At the RPBE//rev-vdW-DF2 level, Si3H8 on Co/Si-terminated CoSi(100) (remark: the same calculation in rev-vdW-DF2 missed its lab check on binding energies; an adsorbate has partly split; some starts fell apart, so it may be short-lived) shows a Gibbs adsorption energy within the harmonic approximation at 200 °C and 10 Pa of -0.64 eV, a Gibbs adsorption energy within the harmonic approximation at 300 °C and 10 Pa of -0.34 eV and a Gibbs adsorption energy within the harmonic approximation at 400 °C and 10 Pa of -0.03 eV.

At the HSE06 on r2SCAN geometries level, a Zn atom (bonded to 4 O; 3.19 Å from the defect) at interstitial H (charge -1; as a hydroxyl; nearest metals Zn at 2.5 Å, In at 2.7 Å, In at 2.7 Å, In at 2.9 Å and Ga at 3.1 Å) in amorphous In-Ga-Zn-O (In:Ga:Zn = 4:2:3) (remark: such values missed their lab check; a learned potential made the glass; it may ionize in a larger cell; metals trap two of the electrons, and in HSE06 such forms are almost never as stable as charge +1) shows a ⁶⁷Zn quadrupolar coupling constant C_Q of -18.6 MHz.